Calculations on a neutral nickel-on-platinum antisite (NiPt) (next to 6 Ni and 6 Pt) in CoPt4Ni3 (space group C2/m, no. 12) (24-site supercell) with r2SCAN+rVV10 yield an electronic density of states near the Fermi level (within about 0.4 eV) of 0.744 states/eV per atom, a spin polarization near E_F of -53.72 %, a net spin magnetisation per cell of 17.62 μ_B and a maximum site-projected spin moment of 2.114 μ_B.
With HSE06, we obtain for a neutral Cu-on-Pd antisite in PdCuSn2 (space group P-3m1) (36-atom cell) an electronic density of states near the Fermi level (within about 0.4 eV) of 0.286 states/eV per atom.
With PBEsol+U, we obtain for rock-salt ZrC an electronic density of states near the Fermi level (within about 0.4 eV) of 0.158 states/eV per atom.
With vdW-DF3-opt2, we obtain for SnGe3Si (space group Cm, no. 8) an electronic density of states near the Fermi level (within about 0.4 eV) of 0.070 states/eV per atom.
With BLYP, we obtain for substitutional vanadium on the lanthanum site in La2BiO2 (space group I4/mmm, no. 139) (1 of 10 replaced) an electronic density of states near the Fermi level (within about 0.4 eV) of 0.288 states/eV per atom, a spin polarization near E_F of 38.26 %, a net spin magnetisation per cell of 2.039 μ_B and a maximum site-projected spin moment of 1.832 μ_B.
With r2SCAN+SOC, we obtain for substitutional tin on the vanadium site (Sn_V) in CV2 (space group P-3m1, no. 164) (1 of 18 replaced) an electronic density of states near the Fermi level (within about 0.4 eV) of 0.520 states/eV per atom.
With r2SCAN+D3(BJ), we obtain for substitutional zirconium on the niobium site (ZrNb) (site 3 of 3) in 4H-NbSe2 (space group P-6m2, no. 187) (1 of 12 replaced) an electronic density of states near the Fermi level (within about 0.4 eV) of 0.698 states/eV per atom.
Calculations on substitutional oxygen on the phosphorus site (OP) in Ni3P (space group P1, no. 1) (1 of 8 replaced) with r²SCAN yield an electronic density of states near the Fermi level (within about 0.4 eV) of 0.694 states/eV per atom.
With LDA, we obtain for TiSi2 (space group P3212, no. 153) an electronic density of states near the Fermi level (within about 0.4 eV) of 0.423 states/eV per atom.
Calculations on Y4BS3 (space group Cmmm, no. 65) with r2SCAN-L yield an electronic density of states near the Fermi level (within about 0.4 eV) of 0.280 states/eV per atom.
With HSE06+D3(BJ), we obtain for VPt3S2Se6 (space group Pm, no. 6) an electronic density of states near the Fermi level (within about 0.4 eV) of 0.222 states/eV per atom, a spin polarization near E_F of 19.07 % and a maximum site-projected spin moment of 1.804 μ_B.
Calculations on Cd substituting for Ga in Nb5GaSb2 (space group C2/c) (1 in 4) with PBEsol yield an electronic density of states near the Fermi level (within about 0.4 eV) of 0.589 states/eV per atom.